compound	case	theory	shortest central atom–ligand distance d(Os–Cl) [Å]	max. central atom-ligand distance d(Os-Cl) [Å]	smallest Cl–Os–Cl valence angle [deg]	maximum bond angle θ(Cl-Os-Cl) [deg]
gaseous OsCl3	name: osmium trichloride	ωB97X-D3(BJ)	2.166	2.216	105	149